crystal & space group & functional & V/N [Å3/atom] \\
\hline
CaLaSi2 & No. 63 & MACE-MPA-0 (machine-learned potential) & 24.7 \\
ordered Zr0.5Ti3.5AuAg & No. 107 & PET-OMat-S (machine-learned potential) & 17.8 \\
LiNi2Si & No. 225 & PET-MAD-S 1.6 (machine-learned potential) & 10.3 \\
Y2TiMnGa2B & Cm & HSE & 19.6 \\